DFT results

LaCuF6 (R-3m)
functional: DFT-r2SCAN
remark: doubtful
electron effective mass: 1.25 m_e

wurtzite gallium arsenide (P63mc), (11-20) in-plane biaxial strain of -1.5%
functional: TASK
electron effective mass: 0.16 m_e
experimental value: unstrained GaAs (phase not stated): electron mass 0.067 m_e (isotropic)

Ge3Cl8 (F-43c), under 6 GPa pressure
functional: PBEsol+D3(BJ)
electron effective mass: 1.72 m_e

Cs4RbCuSb2 (R-3m)
functional: DFT (LDA)
electron effective mass: 0.16 m_e